Simulation summary

Compound & System & Functional & Remark & Result \\
\hline
reaction Mo((CH3)3CN)(N(CH3)2)* → Mo(N(CH3)2)* + (CH3)3CN* on Si-terminated Mo3Si(110) & - & rev-vdW-DF2 & this method puts whole depositions too far uphill & reaction energy E_rxn, non-interacting separate adsorbates 0.29 eV \\
reaction Ir(acac)* + O* → Ir* + CH3C(O)2CHC(CH3)O* on Ir(211) & acac: acetylacetonate & RPBE//rev-vdW-DF2 & this method puts whole depositions too far uphill & reaction energy E_rxn, non-interacting separate adsorbates 1.19 eV \\
amorphous TiO2 with 4.1 OH per nm² & reaction [C4H11O3P]* + Ru(tmm)(CO)3 → [C4H11O3P]Ru(tmm)(CO)2* + CO (Ru(tmm)(CO)3 = tricarbonyl(trimethylenemethane)ruthenium) at a full inhibitor layer of butylphosphonic acid (bound by BuPO3H2 + OH* → PC4H10O3* + H2O; 3.4 per nm²), 1.46 nm² cell & rev-vdW-DF2//r²SCAN+rVV10 & not checked against measurements; one patch of a glass that a learned potential made; the separated products may be too high & overall energy change of reaction from isolated reactants to isolated products 0.92 eV \\
BHCl2* dissociation to BHCl* + Cl* at the (110) surface of tungsten & - & r²SCAN+rVV10//rev-vdW-DF2 & not checked against measurements & reaction energy E_rxn, non-interacting separate adsorbates -1.04 eV \\